Calculated properties

compound; space group; system; theory; remark; result
MnFeZnAl; Pmmm; -; HSE06; -; volume 14.3 Å³ per atom
Ag4Cu(001) surface; C2/c; 4.6 Å film; r²SCAN; -; work function 4.57 eV
Ba8AuAg3; R-3m; neutral vacancy on the Ag sublattice (V_Ag), 24-atom cell, from the pure elements; PBEsol; -; formation energy 0.29 eV
V3Cr2Al2; R-3m; neutral vacancy on the Cr sublattice (v_Cr), 28-atom cell; PBEsol+DMFT; -; "largest lasting moment of a d shell in the paramagnet 0.732 μB; largest instantaneous moment of a d shell 2.181 μB"
VMo7; R-3m; neutral antisite vanadium on the Mo sublattice (site 2 of 3), 32-atom cell; PBEsol; -; density of states within about 0.4 eV of the Fermi level 0.555 states/eV per atom
TiCoAl2(11-20) surface; R-3m; 4.1 Å film; PBEsol; -; work function 3.96 eV
Ir3Si2; P-3m1; -; PBEsol; -; density of states within about 0.4 eV of the Fermi level 0.203 states/eV per atom
ScZrBi(100) surface; P4/nmm; 10.6 Å film; SCAN+rVV10; -; density of states within about 0.2 eV of the Fermi level 1.044 states/eV per atom
MgMnC2O6; R-3; S substitutional on O (S_O), 1 in 18; PBEsol+DMFT; -; "largest lasting moment of a d shell in the paramagnet 4.885 μB; largest instantaneous moment of a d shell 4.896 μB"
ScOsGe(10-10) surface; P-62m; 18.0 Å film; PBEsol; -; density of states within about 0.2 eV of the Fermi level 0.420 states/eV per atom
SrAl2H2; P-3m1; -; OFR2; -; density of states within about 0.2 eV of the Fermi level 0.047 states/eV per atom
Nb2Mn3Ge; R-3m; neutral Ge vacancy, 24-atom cell, from the pure elements; r²SCAN; -; formation energy 3.77 eV
ordered Cd0.2Zn0.8O(100) surface; I-4; 7.3 Å film; WC; -; theoretical smallest direct gap 1.001 eV
TiW4(110) surface; I4/m; 14.9 Å film; r2SCAN+rVV10; -; density of states within about 0.2 eV of the Fermi level 0.729 states/eV per atom
L12 NbRh3; -; -; TM; -; density of states within about 0.4 eV of the Fermi level 0.613 states/eV per atom
Mg2Al3GaO8; R-3m; -; PBEsol; -; "shear modulus (Hill average) 93.46 GPa; Young's modulus (Hill average) 240.6 GPa; highest zone-centre vibration of the computed cell 727.6 cm⁻¹; energy of mixing from MgAl2O4 and MgGa2O4 in the Fd-3m structure 5.338 meV/atom; Poisson's ratio (Hill average) 0.287; longitudinal speed of sound in a polycrystal 8.863 km/s"
ordered CdSnAs0.5Sb1.5; C2; Al substitutional on Cd (Al_Cd), 1 in 8; PBEsol; doubtful: it includes the strain energy of another functional's geometry; substitution energy 0.00 eV
Ca2PdAu; Fm-3m; (110) surface, 7.5 Å film; PET-OMAD-S (machine-learned potential); -; surface energy 0.69 J/m²
InGa4Al2As7; R3m; neutral As vacancy (site 3 of 7), 42-atom cell, from the pure elements; MS-PBEl; doubtful: it includes the strain energy of another functional's geometry; formation energy 4.12 eV
Ti3Ge; Pm-3n; neutral antisite Ti on the Ge sublattice (Ti_Ge), 32-atom cell, Ge-rich; r2SCAN+SOC; -; formation energy 2.50 eV
PtAuAg2(010) surface; C2/m; 4.2 Å film; r²SCAN; doubtful; density of states within about 0.2 eV of the Fermi level 0.474 states/eV per atom
Pt3Si; Pnma; Al substituting for Si, 1 in 8; r2SCAN+rVV10+SOC; doubtful: it includes the strain energy of another functional's geometry; substitution energy -0.61 eV
Ti2Au2C(10-11) surface; R-3m; 10.5 Å film; BEEF-vdW; doubtful: it includes the strain energy of another functional's geometry; surface energy 1.57 J/m²
CaMgSb2; Pmmn; -; PET-OMAD-S (machine-learned potential); -; volume 26.7 Å³ per atom